Simulation summary

When the band of the Al-O stretch of OH bonded to Al (one mode per cell) at the reacting site after the step Al-O-H* + HfCl4 → Al-O-HfCl3* + HCl (earlier: AlMe3 monomer binds at O-H and loses Me as CH4, then H2O replaces the grafted group's Me with OH, releasing CH4 (twice)) on (101) surface of α-cristobalite SiO2 with 4.9 Q³ silanols/nm² (1.6 nm² cell) is calculated with r²SCAN+rVV10 (remark: the product may have lower forms), the mean length of the stretching bonds is 1.719 Å and the Cartesian force constant between the bond's two atoms (along the bond) is 20.8 eV/Å².